Computed values

When monoclinic AuAg in P21/m is calculated with optPBE-vdW (remark: doubtful), the mean Fermi velocity is 11.08 10⁵ m/s.

When cubic tungsten dioxide (WO2) in Fm-3m is calculated with TM, the mean Fermi velocity is 2.006 10⁵ m/s.

We ran WC on rhombohedral Hf2GaC in R3m (at 4 GPa) and found that its mean Fermi velocity is 5.802 10⁵ m/s.

When NiPdHg2 in P4/mmm is calculated with r2SCAN (remark: doubtful), the mean Fermi velocity is 4.660 10⁵ m/s.

When L12 FePd3 is calculated with PBEsol (remark: doubtful), the mean Fermi velocity is 2.740 10⁵ m/s.

When cubic GaSnBi2 in Fm-3m is calculated with PBEsol (remark: doubtful), the mean Fermi velocity is 9.812 10⁵ m/s.

When AuSnBi in I4mm is calculated with LDA (remark: doubtful), the mean Fermi velocity is 8.566 10⁵ m/s.

We ran SCAN on anti-CdI2-type tantalum hemicarbide (-1.5% biaxial strain in the (10-10) plane) (remark: doubtful) and found that its mean Fermi velocity is 4.409 10⁵ m/s.

We ran r2SCAN on rhombohedral HfWCSi in R3m (at 5 GPa) and found that its mean Fermi velocity is 3.690 10⁵ m/s.

We ran r2SCAN on WCo2Pt in P4/mmm and found that its mean Fermi velocity is 2.281 10⁵ m/s, its Poisson's ratio (Hill average) is 0.291, its longitudinal speed of sound in a polycrystal is 5.552 km/s, its transverse speed of sound in a polycrystal is 3.013 km/s and its elastic Debye temperature is 429.2 K.

We ran OFR2 on hexagonal BaSn2 in P6/mmm (remark: doubtful) and found that its mean Fermi velocity is 5.789 10⁵ m/s.

We ran HSE06 on orthorhombic trinickel aluminide (Ni3Al) in Cmmm (remark: doubtful) and found that its mean Fermi velocity is 3.858 10⁵ m/s.